Computed values

r2SCAN run on Ru (space group P63/mmc), Cl-Cl pair (Cl off-centre on a vacant Ru site), 96-site supercell (remark: this method missed its lab check on indium's pairs in Cu and Ag; may include binding to the vacancy beside Cl; the two sharing one site, which wasn't tried, may be lower) finished: binding energy (of the most stable configuration found, positive if they attract) = 1.209 eV